Simulation summary

When C15H14CuIN6O2 (P-1) is calculated with HSE06 hybrid DFT, the computed least direct gap is 2.61 eV, the computed band gap with spin-orbit coupling is 2.53 eV and the computed least direct gap with spin-orbit coupling is 2.54 eV.